## ordered GaCl$_{0.5}$Br$_{2.5}$ (space group Pm)
TASK results
calculated energy gap: 5.03 eV

## C$_4$HN$_5$ (space group P2$_1$/c)
rVV10 results
ΔE$_f$: 0.30 eV/atom